Simulation summary

formula	symmetry	method	result
Eu2 O11 Te4	No. 15	r2SCAN shifted to the HSE06 gap	theoretical onset above band gap 0.01 eV; onset of direct absorption at 10 per μm 2.71 eV; direct absorption at 589 nm 0.00 per μm; efficiency of an ideal solar cell 0.5 μm thick by direct absorption 10.2 %
Cd1 Cl6 Pm1 Tl1	No. 163	r2SCAN+rVV10 shifted to the HSE06 gap	refractive index at 589 nm (across c) 1.85; refractive index at 589 nm (along c) 1.84